First-principles data

C10H16N2O4 (space group P21) by r2SCAN+rVV10 → hole effective mass along b 2.7 m0, mh* (∥ a) 6.7 m0
YRh2Si (space group Cmcm, no. 63) by r2SCAN → C44 49.2 GPa, C55 92.3 GPa, C66 41.5 GPa